Computed values

With PET-OMat-S (machine-learned potential), we obtain for the (11-20) surface of YNi4Ga2Al (R-3m) (8.0 Å film) an E_surf of 1.47 J/m². Calculations on the Co5Se8 (001) surface (F-43m) (4.8 Å film) with DFT (r2SCAN) yield a mean NN distance of 2.218 angstrom, a film thickness measured between the outermost atomic centers of 3.078 angstrom and a smallest interatomic separation of 2.216 angstrom. With DFT (PBEsol), we obtain for a substitutional Hf impurity at the Pt site in PtTe2 (P-3m1) (1 in 9) a substitutional energy of 0.14 eV. With HISS, we obtain for the (100) surface of CaAuBi2 (P4/nmm) (11.7 Å film) (remark: doubtful: it includes the strain energy of another functional's geometry) an E_surf of 0.50 J/m². With r²SCAN+SOC, we obtain for a neutral vacancy on the Ag sublattice (next to 4 Ag, 4 Au and 4 Mg) in Ag4Au3Mg2 (C2/m) (36-atom cell, from the pure elements) (remark: doubtful: it includes the strain energy of another functional's geometry) a formation energy of 0.83 eV. Calculations on the AlCuNiZr (110) surface (F-43m) (6.5 Å film) with HSE12s yield a near-Fermi-level density of states (DOS, window half-width ≈ 0.2 eV) of 0.496 states/eV per atom. With hybrid DFT (HSE06), we obtain for the Na2KP (010) surface (Pmmn) (9.6 Å film) a calculated lowest direct band-gap energy E_dir of 0.932 eV. With HSE06+D3, we obtain for a 2D slab of ordered Hf0.5Ti0.5SSe (C2/m) (1 layer) an energy of cleavage of 0.26 J/m². With hybrid DFT (HSE06), we obtain for a (11-20) film of LaAg2Zn (about 11 Å thick (on the ordered crystal's own axes)) a near-Fermi-level density of states (DOS, window half-width ≈ 0.2 eV) of 0.656 states/eV per atom. With MS-B86bl, we obtain for a substitutional Tl impurity at the Al site in Al3Fe2Si (Fd-3m) (1 in 12) a near-Fermi-level density of states (DOS, window half-width ≈ 0.4 eV) of 0.534 states/eV per atom. With BEEF-vdW, we obtain for a neutral vacancy on the Cu sublattice (10-fold site) in CuCaO2 (Cmmm) (32-atom cell) a near-Fermi-level density of states (DOS, window half-width ≈ 0.4 eV) of 0.296 states/eV per atom. Calculations on a substitutional Ru impurity at the Rh site in RhKTe2 (P-3m1) (1 in 9) with DFT (r2SCAN) yield a unit-cell edge length a of 4.095 angstrom, a c-axis lattice parameter of 7.779 angstrom, a mean distance between the dopant and its 6 nearest neighbours of 2.708 angstrom and a ΔV_atom/V_atom of -0.024 %. Calculations on Ir2NiSi2 (C2/m) with hybrid DFT (HSE06) yield a mean atomic volume of 13.3 Å³ per atom. Calculations on a substitutional Pb impurity at the Ag site in ordered Sr0.75Ca0.25Ag (P4/mmm) (1 in 16) with r²SCAN+SOC (remark: doubtful: it includes the strain energy of another functional's geometry) yield a substitutional energy of -1.19 eV. With hybrid DFT (HSE06), we obtain for Sb substituting for Si in Sn2GeSi (P-6m2) (1 in 8) (remark: doubtful) a near-Fermi-level density of states (DOS, window half-width ≈ 0.4 eV) of 0.167 states/eV per atom. With DFT (r2SCAN), we obtain for AuV5 (P2/m) a mean atomic volume of 13.8 Å³ per atom. With DFT (r2SCAN), we obtain for neutral interstitial C in ZrHfCTe (P63mc) (32-atom cell) a largest atomic shift in the host crystal of 0.667 angstrom. With HISS, we obtain for CrPd5P (P4/mmm) a near-Fermi-level density of states (DOS, window half-width ≈ 0.4 eV) of 0.227 states/eV per atom, a near-E_F spin polarization of 31.69 % and a largest on-site spin moment of 3.593 Bohr magnetons. With DFT (r2SCAN), we obtain for the Mn3MoTi2 (110) surface (P4/mmm) (6.2 Å film) (remark: doubtful) a workfunction of 4.54 eV. With PET-OMat-S (machine-learned potential), we obtain for a substitutional Pb impurity at the In site (site 1 of 3) in Al2In5As7 (I-4m2) (1 in 10) a substitutional energy of 0.99 eV. Calculations on the (110) surface of ScZrRuCo (P4mm) (4.5 Å film) with hybrid DFT (HSE06) (remark: doubtful) yield a workfunction of 3.76 eV. With r²SCAN+D3(BJ), we obtain for a neutral vacancy on the Ga sublattice (site 4 of 6) in Ga6PSb5 (P3m1) (36-atom cell, from the pure elements) (remark: doubtful) a formation energy of 2.19 eV. Calculations on a substitutional S impurity at the O site in Mn2Ba2As2O (C2/m) (1 in 4) with DD-r²SCANH yield a calculated maximum gap around the Fermi energy of 1.604 eV, a calculated occupied-unoccupied gap of 1.604 eV, a total magnetization of the cell of 0.000 Bohr magnetons and a largest on-site spin moment of 4.104 Bohr magnetons. With PBEsol+U, we obtain for the CuAsO4 (110) surface (I41md) (6.7 Å film) (remark: doubtful: it includes the strain energy of another functional's geometry) an E_surf of 0.39 J/m².